We ran PBEsol on OsMo (space group P6̄m2, hexagonal) and found that its enthalpy of formation is 0.1 eV per atom.
We ran PBEsol on the (100) surface of In2GaAs3 (space group Imm2) (6.3 Å film) and found that its calculated smallest direct gap is 0.784 eV.
We ran PBE+D3(BJ) on a neutral S-on-W antisite (site 1 of 2) in W2MoVS8 (space group Pmm2) (24-atom cell, from the pure elements) and found that its ΔEf is 5.7 eV.
We ran PET-OMat-S (machine-learned potential) on the neutral Te self-interstitial (Teᵢ) in TaScGe₂Te₂ (space group P4mm, tetragonal) (pure-element reservoirs, 24-atom supercell) and found that its ΔEf is 5.9 eV.
We ran LDA on the (11-20) surface of CaAl2Si2 (space group P-3m1) (4.1 Å film) and found that its ionization potential is 4.3 eV.
When the (112̄0) Al₃CuTi surface (space group P3m1, trigonal) (t_film = 6.2 Å) is calculated with PBE, the E_vac − EF is 4.3 eV.
When Cd₄TeSe₃ (space group P4̄3m, cubic) is calculated with PBE0@PBE, the calculated band gap is 2.0 eV.
When neutral interstitial H (Hᵢ) in B2 HgLi (32-atom cell, Li-rich growth conditions) is calculated with r2SCAN, the ΔEf is 0.5 eV.
In the lab, Si0.5Ge0.5 (alloy, amorphous) shows an optical gap of 1.45 eV (film, hydrogenated a-Si,Ge:H, about 50 at.% Ge, glow discharge, Tauc plot). When a substitutional In impurity at the Si site (In_Si) in zinc-blende SiGe (space group F4̄3m, cubic) (1/27 substitution) is calculated with PBE, the calculated largest eigenvalue gap in the neighborhood of the Fermi level is 0.403 eV and the calculated highest occupied to lowest unoccupied eigenvalue gap is 0.000 eV.
When the (112̄0) In₂NP surface (space group P3m1, trigonal) (t_film = 3.9 Å) is calculated with HSE06, the ionization potential is 5.9 eV.
We ran PBEsol on a (10-10) film of gold monosulfide (thickness ≈ 10 Å, Te substituted for the outermost S) and found that its mean nearest-neighbor separation is 2.419 Å, its z_max − z_min of the atomic positions is 9.161 Å and its nearest-neighbor distance between a substituted site and the rest of the film is 2.572 Å.
When PbI2 (P-3m1) is measured, the static permittivity is 20.8. We ran PBE+D3(BJ) on 2H-lead diiodide and found that its static dielectric constant κ is 17.